DFT results

Within LAK, In_Sn (4-fold site) in LaAg2Sn2 [P4/nmm] (25% In) is found to have a density of states within about 0.4 eV of the Fermi level of 0.365 states/eV per atom.